At the PBEsol level, migration of the gold interstitial in θ-alumina (path: the lowest for long-range travel along one line, charge +1) (remark: a rival form or path lies close; not checked against measurements) shows an activation volume for migration (positive when the barrier increases with pressure) of 1.2 Å3, a ∂Em/∂ε_biax in the (001) plane, tensile strain positive of -12 meV/% and a dE_m/dε (uniaxial stress ∥ [100], tensile ε > 0) of 27 meV/%.
According to B3LYP-D4/C-PCM, the third TS of the aqueous SiF₃-OSi(OH)₃ + H₃PO₄ reaction (Si-O bond-breaking pathway, cluster model of SiO₂) (1 further explicit water, etchant at 1 mol/L, associative path; at this point: H transfer) has a r(Si–O_leaving) of 1.849 angstrom and an absolute value of the imaginary frequency of 607 cm^-1.
At the r2SCAN+rVV10 level, the band of the scissor of CH2 bonded to C and N (mixed with the antisymmetric deformation of CH3 bonded to C; antisymmetric deformation of CH3 bonded to N; the lower in wavenumber of 2 such; one mode per cell) at the reacting site before the step O-H* + (O)2Hf(NEtMe)2* → (O)3Hf(NEtMe)* + HNEtMe (earlier: Hf(NEtMe)4 binds at O-H and loses NEtMe as HNEtMe, then the grafted group loses NEtMe as HNEtMe to another O-H) on amorphous SiO₂ with a surface OH density of 4.1 nm⁻² (1.5 nm² cell) (remark: such values missed their lab check in r2SCAN+rVV10; one small patch, and a learned potential made the glass) shows a harm. freq. of 1465 cm^-1 and a harmonic wavenumber with deuterium substituted for hydrogen of 1055 cm^-1.
At the rev-vdW-DF2 level, IrCl(CO)₃* → Ir(CO)₃* + Cl* on Ir-precovered Al/Ir-terminated IrAl(110) (15.6 Ir/nm²) (1.02 nm² cell) (remark: this method missed its lab check on clean surfaces' barriers) shows a TS energy vs. gas-phase reactant of -3.95 eV.
According to ωB97M-V/SMD//B3LYP-D4 with no outer waters, [In(C₃H₄N₂)₂(OH)(H₂O)₃]²⁺(aq) (octahedral, singlet, ligand bound by 2 ring N, protonated at ring N ×2; ligand, in any protonation state: pyrazole) has a lowest Wiberg bond order from In to the ligand's ring N of 0.38, a highest Wiberg bond order from In to the ligand's ring N of 0.40, a WBI of the In–O(hydroxide) bond of 0.57, a smallest In–O(water) Wiberg bond index (WBI) of 0.25 and a highest Wiberg bond index (WBI) between In and a coordinated water molecule of 0.27.
According to HSE06, a Hf atom (bonded to 7 O at 1.99 to 2.38 Å; 1.9 Å from the defect's centre; 5.1 Å into the amorphous HfO2 from the SiO2/HfO2 interface nearest the channel's lower face) at an O vacancy (charge +2; 4.8 Å into the amorphous HfO2 from the SiO2/HfO2 interface nearest the channel's upper face) in a stack of HfO2/SiO2 on Si(110) (remark: one small model of the interface; includes a wider rearrangement of the stack) has a hafnium partial atomic charge (IAO scheme, ground state) of 1.55 e.
At the r2SCAN+rVV10 level, ZnEt2 adsorbed on amorphous Ta2O5 with 4.7 OH per nm² (coverage 0.79 per nm², intact) (remark: not checked against measurements; one small patch, and a learned potential made the glass; the surface is metastable, as it has a lower form) shows an energy of adsorption, negative when adsorption is favorable of -0.99 eV.
At the rev-vdW-DF2 level, adsorbed SiH₃Cl → adsorbed SiH₃ + adsorbed Cl on Ni/Si-terminated NiSi(111) bearing 1.9 Me-amd ligands per nm² (1.54 nm² cell, Me-amd: N,N'-dimethylacetamidinate) (remark: this method missed its lab check on clean surfaces' barriers; an adsorbed state may be short-lived; the saddle has no imaginary mode on a rigid slab; the layer rearranges into a higher form than its reference, and a lower one may exist; the search may have missed a lower arrangement of the layer; a lower path, on which other bonds change too, may exist; the barrier may be too low, as DFT didn't follow the whole path; getting through the layer probably has a higher barrier) shows an activation energy from the adsorbed reactant of 0.51 eV.
At the r2SCAN level, an isolated 1.08 nm thick (0001) slab of Os (osmium) [P6₃/mmc] (5 atomic layers, with 7.7 N atoms/nm² adsorbed in an ordered layer on the top face) shows a Fermi-level DOS normalized per conductor atom of 0.774 states/(eV atom).
At the ωB97M-V/SMD//B3LYP-D4 level, the aqueous cleavage of the Al-N bond of AlCl2(H2O)-NHAl(OH)2(H2O) (a cluster model of AlN) by H3PO4 (3 further explicit waters, etchant at 1 mol/L, a path on which the metal first binds the new group) (remark: this method missed its lab check; includes the metal's uptake of water; the metal may hold too few waters; forms with a further bridge, which can be much lower, were left out) shows a ΔE_elec of the reactant complex vs. separated reactants of -118.6 kJ mol⁻¹, a ΔE_elec of TS1 (Al-O formation) vs. separated reactants of -98.6 kJ mol⁻¹, a ΔEel of the intermediate vs. separated reactants (scissile bond intact, new non-aqua ligand on the metal) of -138.9 kJ mol⁻¹, an electronic energy of the second saddle point (Al-N breaking) relative to the separated-reactant asymptote of -66.4 kJ mol⁻¹ and a product complex (PC) electronic energy relative to infinitely separated reactants of -199.6 kJ mol⁻¹.
At the optB86b-vdW level, a bilayer of α-In2Se3-type Ga2Te3 (fourfold side down) in AbBcA CbBaC stacking (sites lettered from the bottom, anions in capitals) (remark: not checked against measurements; rough, as the gap is nearly or fully closed; a layer's own planes slip at some shifts, so it may keep its form only by symmetry; sensitive to the choice of valence shells) shows a relative stacking energy, referenced to AbBcA BaAcB of -5.53 meV per unit cell and an interlayer separation measured between the facing planes of atoms of 3.226 angstrom.
At the HSE06 level, a Ga vacancy near the interface of SiO2 on GaN(1-100) (6.3 Å into the GaN from interface 1, at a site bonded to 4 N) (remark: one site in one model; the defect moves or rebonds away from this site; a broken-symmetry spin state; this method missed its lab check) shows a disproportionation energy U_eff for 2 D^q → D^(q+1) + D^(q−1), q = +2 of 0.06 eV and a disproportionation energy U_eff for 2 D^q → D^(q+1) + D^(q−1), q = +1 of -0.26 eV.
According to HSE06, an Al atom (bonded to 4 O at 1.73 to 1.86 Å; 1.9 Å from the defect's centre; 0.2 Å into the amorphous InGa3Zn2O8 from the interface) at N on O's site with added H (charge +4; spin moment 2 μB; 0.4 Å into the amorphous InGa3Zn2O8 from the interface) in a stack of amorphous Al₂O₃ film on amorphous InGa₃Zn₂O₈ (remark: one small model of the interface; includes a wider rearrangement of the stack; an unsure alignment) has an aluminum partial atomic charge (IAO scheme, ground state) of 1.30 e.
At the r2SCAN+rVV10 level, the reaction Si-O + H2S → Si-SH + H-O of one molecule with one Si-O bond in a-SiOCN (11 at.% H, Si₄₀O₄₀N₁₈C₁₀H₁₄ supercell) (at one 1.63 Å bond picked for a low transition state, with the attacked Si bonded to 4 O, and the leaving O to 2 Si at an angle of 156° to the bond, with the molecule beside it, before it reacts) (remark: the glass is a bond-switching model) shows a distance of the departing oxygen atom from the attacked silicon atom of 1.62 angstrom, an internuclear distance r between the attacked silicon and the sulfur of the attacking molecule of 4.46 angstrom, a distance of the transferred hydrogen atom from the molecule's sulfur atom of 1.34 angstrom and a d(O_leaving–H_transferred) of 3.17 angstrom.
At the dielectric-dependent r2SCAN hybrid on r2SCAN geometries level, Ag interstitial at the 90° Shockley partial dislocation in Si (silicon) [Fd3̄m] (Burgers vector 1/6⟨112⟩, line along ⟨110⟩, glide plane (111), core structure: glide set, with the double-period reconstruction, one defect per 15.4 Å of line) (remark: the same calculation in r2SCAN missed its lab check) shows a defect–dislocation binding energy for q = +1, positive for attraction of 1.01 eV.
According to LDA, rutile TiO₂–HfO₂ with (100) superlattice ordering (7 and 1 cation planes in turn, stress-free, space group P2/m, the ideal rutile cell's axes, single domain at 0 K and fixed strain) (remark: the same calculation in r2SCAN+rVV10 missed its lab check; the rutile cell can't hold a distortion that may lower it; functionals disagree on whether it's polar; undoped rutile TiO2 comes out much too soft) has an average static dielectric constant of 405, a cross-plane static dielectric constant κ of 124, a zero-frequency relative permittivity along a of 124, a static relative permittivity along the b axis of 163 and a c-axis static κ of 930.
According to PBEsol on HSE06 geometries, an interstitial fluorine atom complexed with a lithium atom occupying a zinc lattice site in InGaZnO₄ (IGZO) [P2/m] (Ga and Zn ordered in rows, charge +1, spin 3/2, about C1 symmetry, nucleus: O with 2 Ga at 1.85 to 2.10 Å, 3.9 Å from the atom with the most spin) has an isotropic hyperfine parameter a for ¹⁷O of -8.49 MHz, an anisotropic part b of the ¹⁷O hyperfine interaction (A∥ = a_iso + 2b) of -21.6 MHz, a ¹⁷O quadrupolar coupling constant CQ of -4.72 MHz and a N↑ − N↓ in the atom's Voronoi cell of 0.429 electrons.
At the LAK on r2SCAN geometries level, a Zn atom (bonded to 4 O; 2.42 Å from the defect) at interstitial H (charge -1; as a hydroxyl; nearest metals Zn at 2.4 Å, Zn at 2.4 Å, Zn at 2.7 Å, Zn at 2.9 Å and Ga at 3.3 Å) in amorphous Ga-Zn oxide (Ga:Zn = 1:2) (remark: such values missed their lab check; a learned potential made the glass; metals trap two of the electrons, and in HSE06 such forms are almost never as stable as charge +1; includes a lasting rearrangement of the glass) shows a ⁶⁷Zn quadrupolar coupling constant C_Q of 17.2 MHz.
At the r2SCAN level, an O atom (bonded to 3 In and 1 Ga; 3.35 Å from the defect) at an O vacancy with one H 3.7 Å away (charge -1; as H on metal; the missing O was bonded to 2 In and 1 Ga; the metals nearest to the vacant site are In at 2.0 Å, In at 2.0 Å, In at 3.4 Å, In at 3.4 Å and In at 3.5 Å) in indium gallium oxide (amorphous, 3 In per 1 Ga) (remark: not checked against measurements; a learned potential made the glass; metals trap two of the electrons, and in HSE06 such forms are almost never as stable as charge +1; without the cell's charged background, about 0.2 eV higher per unit of positive charge; with the core hole its sign may differ) shows an initial-state contribution to the O 1s binding energy shift from the average over O atoms in the defect-free film of -0.29 eV and an initial-state oxygen 1s core-electron binding energy minus that of the same atom without the defect of -0.01 eV.
At the r2SCAN+rVV10 level, a slab of Pca2_1 Hf₀.₅Zr₀.₅O₂(001) in contact on both sides with the Si face of short-circuited CoSi₂(001) electrodes (8 cation planes thick, ordered alloy, fluorite-type CoSi2 strained to fit the film, abrupt single-domain model, polarization counted from cubic fluorite, with 1/2 H added for each outermost cation at its top interface, polarized away from the top interface, at the interface that the polarization points toward) (remark: not checked against measurements; the electrode is strained by up to 5.1%) shows a N_contacts/A for O(film)–Si(electrode) of 7.6 per nm², a shortest O(film)–Si(electrode) distance of 1.73 angstrom, an average O–Si contact length (O in the film, Si in the electrode) of 1.73 angstrom, a N_contacts/A for Hf(film)–Si(electrode) of 15.1 per nm², a shortest Hf(film)–Si(electrode) distance of 2.82 angstrom and an average Hf–Si contact length (Hf in the film, Si in the electrode) of 2.95 angstrom.
At the rev-vdW-DF2 level, an ordered monolayer of the thiol C12H23F3S (R-SH → RS* + ½ H2, R = 12,12,12-trifluorododecyl) on clean iridium (111) surface (4.49 molecules per nm², 2 per cell) (remark: this kind of calculation missed its lab check) shows a d_SAM (top uncoated-surface atom to top adsorbate atom, excl. H) of 14.9 angstrom.
At the RPBE//r2SCAN+rVV10 level, the ligand transfer F* + Ga(CH3)3 → CH3* + GaF(CH3)2, which hands CH3 to a top Zr atom (originally bonded to 6 F) on β-ZrF4(100) (1.54 nm² cell) (remark: not checked against measurements) shows an adsorption energy of the reactant in the initial state, negative when bound of 0.39 eV, a reaction energy from the separated reactants to the separated products of 1.15 eV, a reaction energy to the adsorbed products, referenced to the separated reactants, excluding desorption of 0.43 eV and a product desorption energy of 0.72 eV.
According to ωB97M-V//ωB97X-D3(BJ), the gas-phase dissociative electron attachment e⁻ + NiCl2(tmeda) → NiCl(tmeda) + Cl⁻ (tmeda: tetramethylethylenediamine) (remark: not checked against measurements) has a 0 K thermochemical threshold energy of 0.11 eV.
According to BEEF-vdW on rev-vdW-DF2 geometries, an ordered monolayer of the phosphonic acid C18H39O3P (R-PO(OH)2 → RPO3* + H2, R = octadecyl) on clean ruthenium (0001) surface (remark: this kind of calculation missed its lab check) has a packing density with the lowest energy per molecule among 3.17, 3.97 and 4.54 of 3.97 molecules/nm².